Simulation summary

FePt₅ (C2/m), Al on the Pt site (Al_Pt) (site 2 of 3), substituted fraction x = 1/40
functional: PBEsol
mean density of states in a window of roughly ±0.4 eV centred on EF: 0.984 states/eV per atom
spin polarisation near the Fermi level: 0.09 %
total magnetic moment per cell: 0.368 μ_B
largest local magnetic moment (spin contribution): 3.171 μ_B